Calculated properties

According to DFT (r2SCAN), a Pb dopant on a Mg site in double perovskite UMgBa2O6 (1 of 4 replaced) has a theoretical widest gap near the Fermi level of 0.892 eV and a theoretical gap between filled and empty levels of 0.866 eV.

At the DFT (r2SCAN) level, Co substituting for Ir (site 2 of 2) in TaIr (space group Pmma) (1 in 12) shows a lattice constant a of 13.72 Å, a lattice constant b of 2.857 Å, a lattice constant c of 4.814 Å, a mean distance from the doped site to its 12 nearest neighbours of 2.796 Å and a change in volume per atom of -0.819 %.

According to r2SCAN+SOC, a neutral Ti-on-Hf antisite (next to 2 C and 4 N) in TiHfCN (space group Pmm2) (32-atom cell) has a density of states within about 0.4 eV of the Fermi level of 0.287 states/eV per atom.

At the DFT (PBEsol) level, an Al dopant on an Au site in L12 CuAu3 (1 of 24 replaced) shows a density of states within about 0.4 eV of the Fermi level of 0.310 states/eV per atom.

According to r2SCAN+SOC, a neutral Cu interstitial in Au8CuGe2 (space group C2/m) (33-atom cell) (remark: doubtful: the cells may differ in a second way, such as a distortion that only some of them made, so their differences needn't come from the stated change) has a density of states within about 0.4 eV of the Fermi level of 0.302 states/eV per atom.

According to DFT (r2SCAN), Ga2Zn3MgY6 (space group Cm) has a mean distance from Zn to its 14 nearest neighbours of 3.319 Å and a mean distance from Mg to its 14 nearest neighbours of 3.310 Å.

According to hybrid DFT (HSE06), AlZnPS (space group R3m) has a theoretical widest gap near the Fermi level of 3.022 eV and a theoretical gap between filled and empty levels of 3.022 eV.

At the rev-vdW-DF2 level, IrGe2 (space group Fm-3m) shows a density of states within about 0.4 eV of the Fermi level of 0.442 states/eV per atom.